DFT results

the reaction Mo(CH3)Cl* → MoCl* + CH3* on Mo(110) was studied in harmonic transition-state theory on optB88-vdW//rev-vdW-DF2 (remark: the same calculation in rev-vdW-DF2 missed its lab check on barriers), where its log10 of the forward rate constant in s⁻¹ at 200 °C equals 3.7, its log10 of the forward rate constant in s⁻¹ at 300 °C equals 5.2, its log10 of the forward rate constant in s⁻¹ at 400 °C equals 6.3 and its log10 of the reverse rate constant in s⁻¹ at 300 °C, per site at unit coverages equals 6.3.
Within harmonic transition-state theory on r²SCAN+rVV10//rev-vdW-DF2, the reaction cyclo[CH2CH2CH2CH2CH2]* → cyclo[CH2CH2CH2CH2CH]* + H* on Si-terminated MnP-type RhSi(011) (axes b < a < c) (remark: the same calculation in rev-vdW-DF2 missed its lab check on barriers) is found to have a log10 of the forward rate constant in s⁻¹ at 200 °C of 2.6, a log10 of the forward rate constant in s⁻¹ at 300 °C of 4.3, a log10 of the forward rate constant in s⁻¹ at 400 °C of 5.5, a log10 of the reverse rate constant in s⁻¹ at 300 °C, per site at unit coverages of 0.7 and a log10 of the reactive sticking probability at 300 °C of -7.1.
Within harmonic transition-state theory on r²SCAN+rVV10//rev-vdW-DF2, CH2NH(a) → CHNH(a) + H(a) on the Ru(10-11) facet (remark: the same calculation in rev-vdW-DF2 missed its lab check on barriers) is found to have a log10 of the forward rate constant in s⁻¹ at 200 °C of 12.7, a log10 of the forward rate constant in s⁻¹ at 300 °C of 12.8, a log10 of the forward rate constant in s⁻¹ at 400 °C of 12.9, a log10 of the reverse rate constant in s⁻¹ at 300 °C, per site at unit coverages of 6.9 and a log10 of the reactive sticking probability at 300 °C of 0.0.
the reaction CH2C* → CHC* + H* on Si-terminated Mo5Si3(110) was studied in harmonic transition-state theory on rev-vdW-DF2 (remark: this method missed its lab check on barriers; the barrier may be too low, as DFT didn't follow the whole path), where its log10 of the forward rate constant in s⁻¹ at 200 °C equals 3.2, its log10 of the forward rate constant in s⁻¹ at 300 °C equals 5.0, its log10 of the forward rate constant in s⁻¹ at 400 °C equals 6.2 and its log10 of the reverse rate constant in s⁻¹ at 300 °C, per site at unit coverages equals 5.8.
Within harmonic transition-state theory on rev-vdW-DF2, the reaction Mo(C6H6)* → Mo(cyclo[CCHCHCHCHCH])* + H* on Si-terminated tetragonal MoSi2(112) (remark: this method missed its lab check on barriers) is found to have a log10 of the forward rate constant in s⁻¹ at 200 °C of -5.6, a log10 of the forward rate constant in s⁻¹ at 300 °C of -2.3, a log10 of the forward rate constant in s⁻¹ at 400 °C of 0.0 and a log10 of the reverse rate constant in s⁻¹ at 300 °C, per site at unit coverages of -4.0.
Within harmonic transition-state theory on RPBE//rev-vdW-DF2, NH3* + O* → NH2* + OH* over the Al-terminated γ-TiAl (110) surface (remark: the surface itself rearranges; a lower minimum lies just before the saddle) is found to have a 200 °C forward rate constant per site at unit coverages, log10(k/s⁻¹) of -1.2, a 300 °C forward rate constant per site at unit coverages, log10(k/s⁻¹) of 1.1 and a 400 °C forward rate constant per site at unit coverages, log10(k/s⁻¹) of 2.7.
Within harmonic transition-state theory on RPBE//rev-vdW-DF2, the reaction CN* → C* + N* on Rh(111) precovered with 6.0 N per nm² (1.01 nm² cell) (remark: the layer has a lower arrangement that the search missed) is found to have a log10 of the forward rate constant in s⁻¹ at 200 °C of -13.1, a log10 of the forward rate constant in s⁻¹ at 300 °C of -8.7 and a log10 of the forward rate constant in s⁻¹ at 400 °C of -5.7.
CHCCHCCH(ads) → CHCCH(ads) + CHC(ads) on PtSi(011) with Si termination, axes b < a < c was studied in harmonic transition-state theory on r²SCAN+rVV10//rev-vdW-DF2 (remark: the same calculation in rev-vdW-DF2 missed its lab check on barriers; a much lower path may exist), where its log10 of the forward rate constant in s⁻¹ at 200 °C equals -10.5, its log10 of the forward rate constant in s⁻¹ at 300 °C equals -6.3, its log10 of the forward rate constant in s⁻¹ at 400 °C equals -3.3 and its log10 of the reverse rate constant in s⁻¹ at 300 °C, per site at unit coverages equals -4.2.
the reaction H2* + Cl* → HCl* + H* on Co/Si-terminated CoSi(100) was studied in harmonic transition-state theory on RPBE//rev-vdW-DF2 (remark: no saddle was found on the path), where its 200 °C forward rate constant per site at unit coverages, log10(k/s⁻¹) equals 2.2, its 300 °C forward rate constant per site at unit coverages, log10(k/s⁻¹) equals 4.3, its 400 °C forward rate constant per site at unit coverages, log10(k/s⁻¹) equals 5.8 and its log10 of the reverse rate constant in s⁻¹ at 300 °C, per site at unit coverages equals 13.0.
Within harmonic transition-state theory on optB88-vdW//rev-vdW-DF2, the dissociation of adsorbed RuCl into adsorbed Ru and Cl on Al-terminated RuAl(100) (remark: the same calculation in rev-vdW-DF2 missed its lab check on barriers) is found to have a log10 of the forward rate constant in s⁻¹ at 200 °C of 6.8, a log10 of the forward rate constant in s⁻¹ at 300 °C of 7.8, a log10 of the forward rate constant in s⁻¹ at 400 °C of 8.5 and a log10 of the reverse rate constant in s⁻¹ at 300 °C, per site at unit coverages of 7.7.
Within harmonic transition-state theory on rev-vdW-DF2, the surface reaction Al(N(CH3)2)(Cp)(ads) → Al(Cp)(ads) + N(CH3)2(ads) on Al3Sc(111) with Al/Sc termination (remark: this method missed its lab check on barriers) is found to have a log10 of the forward rate constant in s⁻¹ at 200 °C of 6.1, a log10 of the forward rate constant in s⁻¹ at 300 °C of 7.5, a log10 of the forward rate constant in s⁻¹ at 400 °C of 8.4 and a log10 of the reverse rate constant in s⁻¹ at 300 °C, per site at unit coverages of 9.0.
Al(CH3)Br* → AlBr* + CH3* on Al-terminated Al3Ti(110) was studied in harmonic transition-state theory on RPBE//rev-vdW-DF2, where its log10 of the forward rate constant in s⁻¹ at 200 °C equals 7.4, its log10 of the forward rate constant in s⁻¹ at 300 °C equals 8.3, its log10 of the forward rate constant in s⁻¹ at 400 °C equals 8.9 and its log10 of the reverse rate constant in s⁻¹ at 300 °C, per site at unit coverages equals 11.3.